{"formula": "Ga2Co3Ge2", "sg": "C2/m, #12", "xc": "r²SCAN", "cell volume per atom [Å³ per atom]": 12.9}
{"formula": "SrCaSCl2", "sg": "P2/m", "xc": "vdW-DF-C09", "cell volume per atom [Å³ per atom]": 26.7}